DFT results

Crystal	Case	Method	Remark	Bond dissociation energy (BDE) at 0 K [eV]
F atom loss from gaseous CF3OCHF2 to form CHF2OCF2	parent molecule: difluoromethyl trifluoromethyl ether	r²SCAN-D4//ωB97X-D3(BJ)	not checked against measurements	5.29
H atom loss from gaseous ZnH(OH) to form Zn(OH)	-	PBE0-D3(BJ)//ωB97X-D3(BJ)	not checked against measurements	3.32
the gas-phase dissociation MeCHO → HCO + CH3	parent molecule: acetaldehyde	PBE0-D3(BJ)//ωB97X-D3(BJ)	not checked against measurements	3.56
the gas-phase dissociation TiH2Cl → TiHCl + H	-	B2GP-PLYP-D3(BJ)//ωB97X-D3(BJ)	not checked against measurements	2.44
gas-phase dissociation Mo(CO)3(CNMe) → Mo(CO)2(CNMe) + CO	CNMe: methyl isocyanide	PBE0-D3(BJ)//ωB97X-D3(BJ)	not checked against measurements	1.93
H atom loss from gaseous FeH(CO)$_3$ to form Fe(CO)$_3$	-	B2GP-PLYP-D3(BJ)//ωB97X-D3(BJ)	not checked against measurements; spin-contaminated	2.75
gas-phase dissociation ZnMe(OtBu) → Zn(OtBu) + CH3	-	r²SCAN-D4//ωB97X-D3(BJ)	not checked against measurements	3.00
the gas-phase dissociation N2H → N2 + H	parent molecule: diazenyl radical	PBE0-D3(BJ)//ωB97X-D3(BJ)	not checked against measurements; the neutral has a lower form	-0.10
the gas-phase dissociation MoH(CO)3 → MoH(CO)2 + CO	-	ωB97M-V//ωB97X-D3(BJ)	not checked against measurements	1.37
gas-phase dissociation MeCN → CN + CH3	parent molecule: acetonitrile	r²SCAN-D4//ωB97X-D3(BJ)	not checked against measurements	5.08
H atom loss from gaseous CH$_2$I$_2$ to form CHI$_2$	-	r²SCAN-D4//ωB97X-D3(BJ)	not checked against measurements	3.85
gas-phase dissociation HNMe2 → CH2NHMe + H	parent molecule: dimethylamine	r²SCAN-D4//ωB97X-D3(BJ)	not checked against measurements	3.69
the gas-phase dissociation ZrMeF → ZrF + CH3	-	CCSD(T)//ωB97X-D3(BJ)	not checked against measurements; a ground state's spin is unsure	2.75
gas-phase dissociation TeEtF → TeEt + F	-	ωB97M-V//ωB97X-D3(BJ)	not checked against measurements	3.56
gas-phase dissociation Si(iPr)F2 → Si(iPr)F + F	-	B2GP-PLYP-D3(BJ)//ωB97X-D3(BJ)	not checked against measurements	5.25
gas-phase dissociation SiHMe → SiMe + H	-	r²SCAN-D4//ωB97X-D3(BJ)	not checked against measurements	3.08
the gas-phase dissociation AlMe(PH3) → AlMe + PH3	-	CCSD(T)//ωB97X-D3(BJ)	not checked against measurements	0.09
SnCl(OH)$_2$ → SnCl(OH) + OH (gas phase)	-	PBE0-D3(BJ)//ωB97X-D3(BJ)	not checked against measurements	1.76
the gas-phase dissociation BH2I → BHI + H	-	B2GP-PLYP-D3(BJ)//ωB97X-D3(BJ)	not checked against measurements	4.34
the gas-phase dissociation ScMe2 → ScMe + CH3	-	ωB97M-V//ωB97X-D3(BJ)	not checked against measurements; spin-contaminated	2.53
O atom loss from gaseous Mo(O)H$_2$ to form MoH$_2$	-	r²SCAN-D4//ωB97X-D3(BJ)	not checked against measurements	6.45
MoF$_5$(NCO) → MoF$_5$ + NCO (gas phase)	-	r²SCAN-D4//ωB97X-D3(BJ)	not checked against measurements	2.84
Cl atom loss from gaseous SOCl to form SO	-	ωB97M-V//ωB97X-D3(BJ)	not checked against measurements	2.38
gas-phase dissociation HfCl2(NMe2) → HfCl(NMe2) + Cl	-	r²SCAN-D4//ωB97X-D3(BJ)	not checked against measurements; the spin-orbit correction may lower a closed shell slightly too much	5.49